First-principles data

underdense amorphous InGaZnO4 of density 5.24 g/cm³, H atom (neighbours In at 1.76 Å (which has 5 O); nearest O at 2.57 and 2.78 Å) at an O vacancy holding two H (charge 0; as two H on metals; the missing O was bonded to 2 Ga and 1 Zn; nearest metals Ga at 1.7 Å, Ga at 1.9 Å, Zn at 3.4 Å, In at 3.9 Å and Ga at 4.1 Å) by LAK on r²SCAN geometries (remark: such values missed their lab check, which had only other elements; a learned potential made the glass) => C_Q(²H) 0.060 MHz, quadrupole asymmetry parameter η 0.06